{"formula": "gaseous Co(iPr-amd)2", "case": "name: bis(N,N'-diisopropylacetamidinato)cobalt", "xc": "G0W0@ωB97X-D3(BJ)//ωB97X-D3(BJ)", "remark": "not checked against measurements", "ionization energy of occupied level 43, counted from the highest, degenerate levels grouped [eV]": 23.1, "ionization energy of occupied level 44, counted from the highest, degenerate levels grouped [eV]": 23.2, "ionization energy of occupied level 45, counted from the highest, degenerate levels grouped [eV]": 24.7, "ionization energy of occupied level 46, counted from the highest, degenerate levels grouped [eV]": 26.4, "ionization energy of occupied level 47, counted from the highest, degenerate levels grouped [eV]": 28.5}